{"compound": "Cd5SeS4", "space_group": "R3m", "method": "r²SCAN with spin–orbit coupling", "undoped conductivity over relaxation time (600 K) [×10¹⁸ per Ω m s]": 6.9e-05, "undoped conductivity over relaxation time (900 K) [×10¹⁸ per Ω m s]": 0.0044}
{"compound": "Sr3Te2Se", "space_group": "P-3m1", "method": "r²SCAN+rVV10", "volume [Å³ per atom]": 35}
{"compound": "Sr4BiAsO", "space_group": "I4mm", "method": "r²SCAN+rVV10", "isochoric specific heat at 298 K [J/(g K)]": 0.255}
{"compound": "chalcopyrite ZnSiSb2", "method": "r²SCAN with spin–orbit coupling", "remark": "The undoped crystal's own electrons and holes change the coefficient by 10 μV/K or more up to 10¹⁹ per cm³ at 900 K, and the second set's often at heavier doping and lower temperature too. Those values hang on the gap, and on giving electrons and holes the same relaxation time. r2SCAN usually makes a gap too narrow. HSE06 gives these bands a gap of 1.02 eV", "undoped Seebeck coefficient with scattering by density of states (600 K) [μV/K]": 337, "undoped Seebeck coefficient with scattering by density of states (900 K) [μV/K]": 241}
{"compound": "Cu4MnSi2S7", "space_group": "C2, #5", "method": "r²SCAN and PBEsol+U", "largest longitudinal e [C/m²]": 0.16, "largest longitudinal d [pC/N]": 1.7, "largest shear d [pC/N]": 3.8, "size of hydrostatic d [pC/N]": 0.1, "largest longitudinal g [mV m/N]": 18.7, "largest thickness coupling k2 [%]": 0.2}
{"compound": "Cu3PSe3S", "space_group": "Cm", "method": "r²SCAN with spin–orbit coupling", "remark": "The undoped crystal's own electrons and holes change the coefficient by 10 μV/K or more up to 10¹⁹ per cm³ at 600 K and up to 10²⁰ at 900 K, and the second set's often at heavier doping and lower temperature too. Those values, of which some even have their sign reversed, hang on the gap, and on giving electrons and holes the same relaxation time. r2SCAN usually makes a gap too narrow. HSE06 gives these bands a gap of 1.10 eV", "undoped conductivity over relaxation time (third, 300 K) [×10¹⁸ per Ω m s]": 0.00027, "undoped conductivity over relaxation time (third, 600 K) [×10¹⁸ per Ω m s]": 0.063, "undoped conductivity over relaxation time (third, 900 K) [×10¹⁸ per Ω m s]": 0.55}
{"compound": "LiNi2P3O10", "space_group": "P21/m", "method": "r²SCAN+U", "vibrational free energy (50 K) [meV/atom]": 93, "vibrational free energy (100 K) [meV/atom]": 93, "vibrational free energy (200 K) [meV/atom]": 86, "vibrational free energy (298 K) [meV/atom]": 74, "vibrational free energy (600 K) [meV/atom]": 4, "vibrational free energy (1000 K) [meV/atom]": -139}
{"compound": "GaTeCl", "space_group": "Pnnm", "system": "at 600 K", "method": "r²SCAN+rVV10", "lattice thermal conductivity within one 100 nm grain (a) [W/(m K)]": 0.92, "lattice thermal conductivity within one 100 nm grain (b) [W/(m K)]": 0.30, "lattice thermal conductivity within one 100 nm grain (c) [W/(m K)]": 1.3}
{"compound": "NaCuO", "space_group": "I4/mmm", "system": "at 300 K", "method": "r²SCAN", "median free path (heat carriers) [nm]": 29, "median speed (heat carriers) [km/s]": 2.1, "median lifetime (heat carriers) [ps]": 12}
{"compound": "double perovskite Ba2YOsO6", "system": "temperature: 600 K", "method": "r²SCAN", "frequency below which heat is carried in 100 nm grains (50%) [cm-1]": 100, "frequency below which heat is carried in 100 nm grains (90%) [cm-1]": 275}
{"compound": "BaIn2As2", "space_group": "P2/m, #10", "system": "holes", "method": "r²SCAN with spin–orbit coupling", "remark": "The undoped crystal's own electrons and holes change the coefficient by 10 μV/K or more up to 10¹⁸ per cm³ at 600 K and up to 10¹⁹ at 900 K, and the second set's often at heavier doping and lower temperature too. Those values hang on the gap, and on giving electrons and holes the same relaxation time. r2SCAN usually makes a gap too narrow. HSE06 gives these bands a gap of 0.67 eV", "Seebeck coefficient at 600 K (doping 1e+18 per cm³) [μV/K]": 467, "Seebeck coefficient at 600 K (doping 1e+19 per cm³) [μV/K]": 303, "Seebeck coefficient at 600 K (doping 1e+20 per cm³) [μV/K]": 130, "Seebeck coefficient at 600 K (doping 1e+21 per cm³) [μV/K]": 46}
{"compound": "BaIn2F8", "space_group": "C2/m, #12", "system": "electrons", "method": "HSE06 with spin–orbit coupling", "Seebeck coefficient at 600 K (doping 1e+18 per cm³) [μV/K]": -489, "Seebeck coefficient at 600 K (doping 1e+19 per cm³) [μV/K]": -294, "Seebeck coefficient at 600 K (doping 1e+20 per cm³) [μV/K]": -121}
{"compound": "Ga8BiAs7", "space_group": "F-43m, #216", "system": "temperature: 600 K", "method": "r²SCAN", "cubic forces at classical thermal displacements percent of harmonic": 23, "four phonon percent of heat carrying phonons scattering": 17}
{"compound": "BaSm2NiO5", "space_group": "Immm", "system": "at 300 K", "method": "r²SCAN+U", "frequency below which heat is carried in 100 nm grains (50%) [cm-1]": 77, "frequency below which heat is carried in 100 nm grains (90%) [cm-1]": 295}
{"compound": "BaZrO3", "space_group": "Imma, #74", "system": "holes", "method": "r²SCAN with spin–orbit coupling", "highest power factor over relaxation time (300 K) [×10¹⁰ W/(m K² s)]": 35, "highest power factor over relaxation time (600 K) [×10¹⁰ W/(m K² s)]": 65, "highest power factor over relaxation time (900 K) [×10¹⁰ W/(m K² s)]": 82}
{"compound": "KFeCl3", "space_group": "Pnma, #62", "method": "r²SCAN+U", "nearest neighbours (Fe–Cl) [Å]": 2.36, "nearest neighbours (K–Cl) [Å]": 3.20}